Computed values

[rev-vdW-DF2] atomic H adlayer on Ru(10-15), supercell area of 1.35 nm²: mean formation energy per adsorbate at 17.7 per nm², against H2(g) = -0.50 eV, mean formation energy per adsorbate at 20.7 per nm², against H2(g) = -0.44 eV, mean formation energy per adsorbate at 23.6 per nm², against H2(g) = -0.39 eV
[rev-vdW-DF2] an adlayer of atomic I on Si-terminated hexagonal MoSi2(10-11), 1.07 nm² cell (remark: not checked against measurements; the surface itself rearranges): mean formation energy per adsorbate at 7.5 per nm², against I2(g) = -1.12 eV, mean formation energy per adsorbate at 8.4 per nm², against I2(g) = -1.03 eV
[rev-vdW-DF2] acac adlayer/CoSi2(110) (Co/Si termination), 1.21 nm² cell, acac: acetylacetonate (remark: not checked against measurements; the surface itself rearranges; at best metastable in rev-vdW-DF2; a forced packing, past saturation): average formation energy per adsorbate at a coverage of 5.8 nm⁻², relative to gas-phase CH4, H2O and H2 = 5.50 eV
[rev-vdW-DF2] layer of adsorbed methylcyclopentadienyl on Ir(111), supercell area of 1.61 nm² (remark: not checked against measurements; a forced packing, past saturation): average formation energy per adsorbate at a coverage of 4.3 nm⁻², relative to gas-phase CH4 and H2 = 5.84 eV
[RPBE//rev-vdW-DF2] atomic Si adlayer on Mo(110), supercell area of 1.12 nm²: average formation energy per adsorbate at a coverage of 16.9 nm⁻², relative to gas-phase SiH4 and H2 = -0.53 eV
[RPBE//rev-vdW-DF2] an adlayer of atomic H on Al/Rh-terminated RhAl(110), 1.01 nm² cell (remark: not checked against measurements): mean formation energy per adsorbate at 15.8 per nm², against H2(g) = -0.13 eV, mean formation energy per adsorbate at 17.8 per nm², against H2(g) = -0.04 eV, mean formation energy per adsorbate at 21.8 per nm², against H2(g) = 0.09 eV, mean formation energy per adsorbate at 23.7 per nm², against H2(g) = 0.15 eV
[optB88-vdW//rev-vdW-DF2] adsorbed C2H5 on the Al/Co-terminated (110) surface of CoAl, supercell area of 0.91 nm² (remark: not checked against measurements): average formation energy per adsorbate at a coverage of 1.1 nm⁻², relative to gas-phase CH4 and H2 = 1.01 eV, average formation energy per adsorbate at a coverage of 2.2 nm⁻², relative to gas-phase CH4 and H2 = 1.00 eV, average formation energy per adsorbate at a coverage of 3.3 nm⁻², relative to gas-phase CH4 and H2 = 1.03 eV, average formation energy per adsorbate at a coverage of 4.4 nm⁻², relative to gas-phase CH4 and H2 = 1.03 eV, average formation energy per adsorbate at a coverage of 5.5 nm⁻², relative to gas-phase CH4 and H2 = 1.15 eV, average formation energy per adsorbate at a coverage of 6.6 nm⁻², relative to gas-phase CH4 and H2 = 1.23 eV
[optB88-vdW//rev-vdW-DF2] adlayer of atomic Si on Si-terminated IrSi(011) (axes b < a < c), supercell area of 1.57 nm² (remark: not checked against measurements; at best metastable in rev-vdW-DF2): average formation energy per adsorbate at a coverage of 15.3 nm⁻², relative to gas-phase SiH4 and H2 = -0.22 eV, average formation energy per adsorbate at a coverage of 17.8 nm⁻², relative to gas-phase SiH4 and H2 = -0.03 eV
[optB88-vdW//rev-vdW-DF2] an adlayer of atomic I on Al-terminated Al3Ta(110), 1.4 nm² cell (remark: not checked against measurements; at best metastable in rev-vdW-DF2; may be far too high, as forms that rebuild the surface were set aside): mean formation energy per adsorbate at 7.9 per nm², against I2(g) = -1.20 eV
[rev-vdW-DF2] Cl adlayer on the Si-terminated TaSi2(10-12) surface, supercell area of 1.53 nm² (remark: not checked against measurements; the surface itself rearranges): mean formation energy per adsorbate at 7.9 per nm², against Cl2(g) = -1.99 eV, mean formation energy per adsorbate at 11.1 per nm², against Cl2(g) = -1.77 eV
[rev-vdW-DF2] atomic B adlayer on Ni(111), supercell area of 0.85 nm² (remark: not checked against measurements; the surface itself rearranges; lies above a mixture of thinner and denser layers in rev-vdW-DF2): average formation energy per adsorbate at a coverage of 4.7 nm⁻², relative to gas-phase BH3 and H2 = -1.36 eV
[optB88-vdW//rev-vdW-DF2] adlayer of atomic Si on Si-terminated tetragonal WSi2(112), supercell area of 1.24 nm² (remark: not checked against measurements; the surface itself rearranges): average formation energy per adsorbate at a coverage of 7.2 nm⁻², relative to gas-phase SiH4 and H2 = 0.02 eV, average formation energy per adsorbate at a coverage of 14.5 nm⁻², relative to gas-phase SiH4 and H2 = 0.06 eV, average formation energy per adsorbate at a coverage of 16.9 nm⁻², relative to gas-phase SiH4 and H2 = 0.13 eV